Simulation summary

Formula, Symmetry, System, Theory, "Formation energy of a 5 nm particle, from slabs that a learned potential alone relaxed [eV per atom]"
hexagonal Fe2Gd2I, P-6m2, face: (0 0 1), "r2SCAN, with faces that PET-OMat relaxed and DFT didn't", -0.374